With DFT (r2SCAN), we obtain for a neutral tantalum-site vacancy (site 3 of 7) in W3Ta13 [Amm2] (Ta-rich case, periodic cell with 32 atoms) a ΔE_f of 3.65 eV.
With MACE-MPA-0 (machine-learned potential), we obtain for a neutral S interstitial in LaAuS2 [Pmma] (32-atom cell, from the pure elements) a ΔE_f of 0.60 eV.
With DFT (r2SCAN), we obtain for a neutral bismuth-site vacancy (site 2 of 2) in Sc5SbBi4 [Immm] (supercell size: 30 atoms, reference: pure elements) a ΔE_f of 2.97 eV.
With DFT-PBEsol, we obtain for a neutral rubidium-site vacancy (12-fold site) in Rb5H3Cl2 [C2/m] (supercell size: 30 atoms, reference: pure elements) a ΔE_f of 2.75 eV.
With MACE-MPA-0 (machine-learned potential), we obtain for a neutral Al vacancy (next to 4 Co and 4 Ni) in Co2PtNi2Al5 [P4mm] (40-atom cell, from the pure elements) a ΔE_f of 2.81 eV.
With DFT (r2SCAN), we obtain for a neutral aluminum-site vacancy (next to 6 Al and 6 Nb) in Al2WNb3C2 [P3m1] (supercell size: 32 atoms, reference: pure elements) a ΔE_f of 3.26 eV.
With PET-OMat-S (machine-learned potential), we obtain for a neutral chromium-site vacancy (site 2 of 2) in MoNbCr2N4 [P3m1] (supercell size: 32 atoms, reference: pure elements) a ΔE_f of 0.57 eV.
With r2SCAN+SOC, we obtain for a neutral Zn vacancy in chalcopyrite ZnGeSb2 [I-42d] (32-atom cell, from the pure elements) (remark: doubtful: it includes the strain energy of another functional's geometry) a ΔE_f of 1.46 eV.
With MACE-MPA-0 (machine-learned potential), we obtain for a neutral Ir vacancy (6-fold site) in MgIr2 [P63/mmc] (36-atom cell, Ir-rich) a ΔE_f of 1.81 eV.
With r2SCAN+SOC, we obtain for a neutral carbon-site vacancy in Nb8CN3 [P-3m1] (supercell size: 48 atoms, reference: pure elements) a ΔE_f of 3.13 eV.
With DFT (r2SCAN), we obtain for a neutral native yttrium interstitial in Al6Y [P4/nbm] (Al-rich case, periodic cell with 28 atoms) a ΔE_f of 0.54 eV.
Calculations on a neutral tantalum-on-selenium antisite defect (3-fold site) in SnTa2Se4 [Cm] (supercell size: 35 atoms, reference: pure elements) with DFT-PBEsol yield a ΔE_f of 3.78 eV.
Calculations on a neutral sulfur-on-titanium antisite defect (site 2 of 2) in Ti4ZrS10 [P-3m1] (supercell size: 45 atoms, reference: pure elements) with DFT (LDA) (remark: doubtful: it includes the strain energy of another functional's geometry) yield a ΔE_f of 4.99 eV.
Calculations on a neutral indium-site vacancy (11-fold site) in In3Co2 [P-3m1] (In-rich case, periodic cell with 30 atoms) with DFT-PBEsol yield a ΔE_f of 2.13 eV.
With r2SCAN+SOC, we obtain for a neutral Sb-on-Pt antisite (6-fold site) in CaPt7Sb2P2 [I4/mmm] (24-atom cell, from the pure elements) (remark: doubtful: it includes the strain energy of another functional's geometry) a ΔE_f of 2.10 eV.
With DFT (r2SCAN), we obtain for a neutral sodium-site vacancy (site 1 of 2) in GaNa3F6 [R-3] (supercell size: 30 atoms, reference: pure elements) a ΔE_f of 7.08 eV.